Computed values

With HSE06, we obtain for Sb substituting for Si (9-fold site) in MgRh6Si4 (P-6m2) (1 in 12) a mean density of states in a window of roughly ±0.4 eV centred on EF of 0.259 states/eV per atom.
Calculations on Sr₈ZnAg (Cmmm, No. 65) with PBEsol yield an incompressibility of 17 GPa.
With PBEsol, we obtain for a neutral La vacancy (next to 2 O) in La4In2O (I4/mmm) (35-atom cell, from the pure elements) a formation energy E_f of 1.75 eV.
Calculations on a nanosheet of SnPO₃F (P2₁/c, No. 14) (layer number N = 1) with r2SCAN yield a calculated E_gap of 4.32 eV.